Calculated properties

In experiments on unstrained Fe0.5Ni0.5 (alloy, Fm-3m), the ordered moment is 2.54 μB (single crystal, for Fe, 300 K, disordered, neutron scattering).
Q: What does SCAN give for FeNi (#123) (lattice fixed to that of FePt)?
A: The average DOS within approximately ±0.2 eV of the Fermi level is 0.883 states/eV per atom, the mean carrier speed at the Fermi energy is 4.102 10⁵ m/s, the DOS spin polarization near EF is -64.05 % and the maximum local spin moment is 3.157 Bohr magnetons.